{"formula": "clean W(110) surface after addition of 4.7 H/nm²", "case": "recoil ejection of W from the surface, single MD trajectory, 11.54 eV outward normal recoil of W (10 W-W, 2 W-H surface bonds, depth 1.11 Å below the top atom), cell area 0.85 nm², 0 K", "xc": "r2SCAN molecular dynamics", "instantaneous restoring force experienced by W at time 161.42 fs [eV/Å]": 1.28, "instantaneous restoring force experienced by W at time 210.32 fs [eV/Å]": 0.64, "instantaneous restoring force experienced by W at time 271.33 fs [eV/Å]": 0.27}
{"formula": "Nb_Si defect in the topmost plane of the Si-terminated (011) surface of PtSi", "case": "shortest axis b, longest axis c", "xc": "RPBE on rescaled rev-vdW-DF2 geometries", "remark": "the same calculation in rev-vdW-DF2 missed its lab check on pure metals; magnetic, but relaxed without spin", "energy to replace one silicon atom with niobium using the elemental solids as reservoirs [eV]": 2.06, "solute segregation energy (zero at the corresponding site 5.1 Å deep, negative where this site is more stable) [eV]": 0.26}
{"formula": "m-HfO2", "case": "titanium–nitrogen complex (Ti_Hf–N_O), charge +2, spin 1/2, on the O site with 3 Hf at a mean 2.08 Å, about C1 symmetry, nucleus: Ti with 6 O at 1.92 to 2.26 Å and 1 N at 2.01 Å, part of the defect, 2.01 Å from the atom with the most spin", "xc": "PBEsol on HSE06 geometries", "remark": "not checked against measurements", "CQ(⁴⁷Ti) [MHz]": -39.6}
{"formula": "non-crystalline In–Ga–Zn oxide with [In]:[Ga]:[Zn] = 2:1:2", "case": "O atom (bonded to 1 In, 1 Ga and 2 Zn; 3.26 Å from the defect) at an O vacancy holding one H (charge +1; as H on metal; the missing O was bonded to 1 Ga and 3 Zn; nearest metals Zn at 2.0 Å, Zn at 2.2 Å, Ga at 2.3 Å, Zn at 2.7 Å and Zn at 3.3 Å)", "xc": "DFT (r2SCAN)", "remark": "not checked against measurements; a learned potential made the glass; without the cell's charged background, about 0.2 eV higher per unit of positive charge; with the core hole its sign may differ", "O 1s XPS binding energy shift (initial-state approximation) referenced to the mean of all O sites in the defect-free film [eV]": -0.08, "change in the atom's initial-state O 1s binding energy on introducing the defect [eV]": 0.08}
{"formula": "intermetallic ScAl", "sg": "Pm-3m, No. 221", "case": "freestanding NW (wire axis ∥ [111], D = 0.77 nm), 14 atoms/cell, cell formula Al7Sc7, 300 K, I ∥ wire axis, site-projected within atomic spheres", "xc": "DFT (r2SCAN)", "remark": "partly reconstructed from the ideal cut; magnetic here, unlike the bulk, perhaps spuriously; very sensitive to the Fermi level", "relative contribution of under-coordinated atoms to the ballistic conductance [%]": 81.0}
{"formula": "adlayer of hfac on Al/Cu-terminated θ-CuAl2(101)", "case": "1.88 nm² cell, hfac: hexafluoroacetylacetonate", "xc": "rev-vdW-DF2", "remark": "not checked against measurements; the surface itself rearranges", "adsorbate formation energy, averaged over the adlayer at 0.5/nm², with respect to H2O(g), CH4(g), HF(g) and H2(g) [eV]": 7.54, "adsorbate formation energy, averaged over the adlayer at 2.1/nm², with respect to H2O(g), CH4(g), HF(g) and H2(g) [eV]": 7.72, "adsorbate formation energy, averaged over the adlayer at 2.7/nm², with respect to H2O(g), CH4(g), HF(g) and H2(g) [eV]": 7.86}
{"formula": "aqueous-phase hydrolysis of the Si-O linkage by water in the Si(OH)2F-OSi(OH)3 cluster representing SiO2", "case": "1 further explicit water, in pure water, an alternative to the lowest path found, associative path", "xc": "ωB97M-V/SMD//B3LYP-D4", "remark": "this method missed its lab check", "Gibbs free energy barrier at 25 °C (largest rise from the reactants or any preceding minimum) [kJ/mol]": 81.5}
{"formula": "alpha-quartz SiO2", "case": "zirconium–carbon complex (Zr_Si–C_Si), charge -1, spin 1/2, about C1 symmetry, nucleus: O with 2 Si at 1.60 Å, 2.72 Å from the atom with the most spin", "xc": "PBEsol on HSE06 geometries", "remark": "a lower, rearranged state exists", "a_iso(¹⁷O) [MHz]": -9.15, "anisotropic ¹⁷O hyperfine coupling constant b (A∥ = a + 2b) [MHz]": -2.36, "¹⁷O nuclear quadrupole coupling e²Qq/h [MHz]": -5.04, "Voronoi spin population of the atom [electrons]": 0.025}
{"formula": "Ti2AlN (titanium aluminum nitride)", "sg": "P6_3/mmc, No. 194", "case": "Fe_i migration", "xc": "PBEsol on r2SCAN geometries", "remark": "not checked against measurements", "in-plane migration barrier, (001) plane [eV]": 0.40, "Em (3D), upper bound [eV]": 4.78, "solution energy at the highest saddle point, relative to bulk Fe [eV]": 2.32}
{"formula": "fluorinated anatase TiO2(101), with 10.3 F per nm²", "case": "reaction Ti* + 4 F* + 2 SiI4(g) → Ti vacancy + TiF2I2(g) + 2 SiFI3(g) at a top Ti atom (originally bonded to 4 O and 2 F), 1.16 nm² cell", "xc": "rev-vdW-DF2//r2SCAN+rVV10", "remark": "r2SCAN+rVV10 missed its lab check on which materials etch", "overall reaction energy per atom removed [eV]": 2.53}
{"formula": "amorphous In-Ga-Zn oxide (In:Ga:Zn = 3:2:1)", "case": "In atom (bonded to 5 O and 1 H; to 6 O without the defect; 2.02 Å from the defect) at an O vacancy holding one H (charge +1; as H on metal; the missing O was bonded to 1 In, 1 Ga and 1 Zn; nearest metals Ga at 1.7 Å, In at 2.0 Å, Zn at 3.2 Å, Ga at 3.2 Å and In at 3.7 Å)", "xc": "LAK on r2SCAN geometries", "remark": "such values missed their lab check, which had only other elements; a learned potential made the glass; includes a lasting rearrangement of the glass", "¹¹⁵In quadrupolar coupling constant C_Q [MHz]": 218}
{"formula": "AlN (aluminum nitride)", "case": "magnesium–carbon complex (Mg_Al–C_N), charge -1, spin 1/2, about C3v symmetry, nucleus: Al with 4 N at 1.90 to 1.93 Å, 2.82 Å from the atom with the most spin", "xc": "DD-PBE0 on HSE06 geometries", "remark": "the isotropic part lacks core polarization", "a_iso(²⁷Al) [MHz]": -3.13, "axial part b of the aluminum-27 hyperfine interaction (A∥ = A_iso + 2b) [MHz]": 0.50}
{"formula": "the gas-phase ligand exchange B(CH2CH3)2(CH3) + Zn(C2H5)2 → B(CH2CH3)3 + Zn(C2H5)(CH3)", "xc": "transition-state theory with Eckart tunneling on r2SCAN-D4//ωB97X-D3(BJ)", "remark": "not checked against measurements", "log₁₀ of the second-order rate constant (cm³ molecule⁻¹ s⁻¹) in the infinite-pressure limit at 100 °C": -18.7, "log₁₀ of the second-order rate constant (cm³ molecule⁻¹ s⁻¹) in the infinite-pressure limit at 200 °C": -18.3, "log₁₀ of the second-order rate constant (cm³ molecule⁻¹ s⁻¹) in the infinite-pressure limit at 300 °C": -18.0, "log₁₀ of the second-order rate constant (cm³ molecule⁻¹ s⁻¹) in the infinite-pressure limit at 400 °C": -17.7}
{"formula": "amorphous indium zinc oxide with an atomic In:Zn ratio of 1:2", "case": "non-defective", "xc": "r2SCAN with semicore states", "remark": "such values missed their lab check; a learned potential made the glass", "site-averaged absolute NQCC (C_Q) of O-17, mean across 7 quenched structures [MHz]": 2.53, "minimum over 7 quenched structures of the average absolute quadrupolar coupling C_Q for ¹⁷O [MHz]": 2.21, "average magnitude of the ¹⁷O quadrupole coupling constant C_Q, highest of 7 melt-quenched structures [MHz]": 2.72, "1σ spread in mean magnitude of C_Q for ¹⁷O between 7 independently quenched samples [MHz]": 0.17, "mean size of the quadrupole coupling C_Q of ⁶⁷Zn, mean over 7 quenched samples [MHz]": 21.0, "mean size of the quadrupole coupling C_Q of ⁶⁷Zn, lowest of 7 quenched samples [MHz]": 19.8}
{"formula": "reaction Cu(iPr-amd)* → Cu(CH3CH(CH3)NC(CH2)NCH(CH3)CH3)* + H* on Al/Cu-terminated η2-CuAl(001) (axes b < c < a)", "case": "iPr-amd: N,N'-diisopropylacetamidinate", "xc": "harmonic transition-state theory on r2SCAN+rVV10//rev-vdW-DF2", "remark": "the same calculation in rev-vdW-DF2 missed its lab check on barriers", "log₁₀ of the forward rate constant kf (s⁻¹) at 200 °C": 1.6, "log₁₀ of the forward rate constant kf (s⁻¹) at 300 °C": 3.6, "log₁₀ of the forward rate constant kf (s⁻¹) at 400 °C": 5.0, "log10 of the backward rate constant in site⁻¹ s⁻¹ at 300 °C and unit coverages": 5.4, "log10 of the probability of reaction per surface impingement from the gas at 300 °C": 0.0}
{"formula": "InMe3 adsorbed on Si(111), with one F on each top Si atom", "case": "associative (non-dissociative) adsorption at 0.87 nm⁻²", "xc": "ωB97M-V//r2SCAN+rVV10", "remark": "not checked against measurements; an idealized termination", "adsorbate binding energy Eb (more negative = stronger binding) [eV]": -0.37}